DFT results

* H/Ge(111) at a coverage of one H on every top-layer Ge atom, etch step (*Ge)SiH2(OH) → *GeH + SiH(OH)(g) (SiH(OH) leaving), 1.25 nm² surface cell: r2SCAN+rVV10 length of the new Ge-H bond in the product 1.54 Å